Simulation summary

wurtzite indium(III) phosphide (space group P63mc), (10-10) plane strained biaxially by -1.5%
functional: Vashishta (force field)
energy relative to the unstrained cell: 4.112 meV/atom
mean in-plane stress, positive in tension: -1.626 GPa

Al2PSb (space group P-4m2), +1% biaxial strain in the (110) plane
functional: MACE-MPA-0 (machine-learned potential)
energy relative to the unstrained cell: 1.513 meV/atom
mean in-plane stress, positive in tension: 0.966 GPa

tungsten(VI) oxide (space group P-421m), (100) plane strained biaxially by -2.25%
functional: r2SCAN
remark: doubtful: the cells may differ in a second way, such as a distortion that only some of them made, so their differences needn't come from the stated change
energy relative to the unstrained cell: 0.890 meV/atom

Ba2YAg5S6 (barium yttrium silver sulfide) (space group C2/m), (010) plane strained biaxially by -0.5%
functional: r2SCAN
energy relative to the unstrained cell: 0.383 meV/atom
mean in-plane stress, positive in tension: -0.532 GPa

Nb3Co2Cu (space group P-3m1), -2% uniaxial strain along [11-20]
functional: MACE-MPA-0 (machine-learned potential)
energy relative to the unstrained cell: 1.058 meV/atom
uniaxial stress, positive in tension: -1.393 GPa

epsilon-SnCu3 (space group Pmmn), (010) plane strained biaxially by -3.6%
functional: r2SCAN
remark: doubtful
energy relative to the unstrained cell: 19.32 meV/atom

Al2B6N5P3 (space group P3m1), -4.5% biaxial strain in the (0001) plane, other dimensions held
functional: r2SCAN
energy relative to the unstrained cell: 70.53 meV/atom
mean in-plane stress, positive in tension: -28.05 GPa

In4NP3 (space group R3m), (0001) plane strained biaxially by +2%
functional: HSE06
energy relative to the unstrained cell: 8.372 meV/atom
mean in-plane stress, positive in tension: 2.851 GPa